Within HSE, a rhodium substitutional on molybdenum in scheelite-type barium molybdate (space group #88) (on 1 of 4 sublattice sites) is found to have a ΔE$_{sub}$ of 8.6 eV.
Within GGA-PBEsol, a (100) slab of As2 Hf1 Ni1 (slab thickness of about 10 Å, surface indexed in the ordered cell) is found to have a calculated band gap of 0.0 eV.
Bi4 Cd1 Ga4 S1 (space group #160) was studied in PET-OMAD-S (machine-learned potential), where its cell volume per atom equals 30 Å³ per atom.
A neutral zinc vacancy in Ag2 Ca1 Zn2 (space group #139) (supercell of 25 atoms) was studied in GGA-PBEsol, where its mean density of states in a window of roughly ±0.4 eV centred on E$_F$ equals 0.453 states/eV per atom.
Within MS1, a neutral gadolinium vacancy in Bi1 Gd1 O3 (space group #8) (30-atom cell, μ$_i$ = μ$_i$(pure element)) (remark: doubtful: it includes the strain energy of another functional's geometry) is found to have a formation energy E$_f$ of 10.9 eV.
a Bi2 Cs1 Pb2 Rb1(0 1 0) slab (space group #44) (film 10.5 angstroms in thickness) was studied in r²SCAN, where its E$_{vac}$ − E$_{VBM}$ equals 3.5 eV.
Within LDA, a Cl1 H2 Y1(11$\bar{2}$0) slab (space group #191) (film 11.4 angstroms in thickness) (remark: doubtful: it includes the strain energy of another functional's geometry) is found to have a γ$_{surf}$ of 0.7 J/m2.
Within HSE, cadmium pyrophosphate (space group #2) is found to have a calculated widest gap in the density of states around E$_F$ of 4.710 eV and a calculated E$_{gap}$ (HOMO-LUMO) of 4.710 eV.
Within SevenNet-0 (machine-learned potential), a neutral tungsten vacancy (site 2 of 2) in Ir2 Rh1 W1 (space group #38) (32-atom cell, μ$_i$ = μ$_i$(pure element)) is found to have a formation energy E$_f$ of 3.3 eV.
HfGe2 (space group Cmcm) was studied in r²SCAN, where its mean density of states in a window of roughly ±0.4 eV centred on E$_F$ equals 0.264 states/eV per atom.
The (100) surface of TiPt7 (space group I4/mmm) (5.8 Å film) was studied in HSE (remark: doubtful: it includes the strain energy of another functional's geometry), where its γ$_{surf}$ equals 2.3 J/m2.
Within MACE-MPA-0 (machine-learned potential), Ag2 Pd1 (space group #62) is found to have a cell volume per atom of 17 Å³ per atom.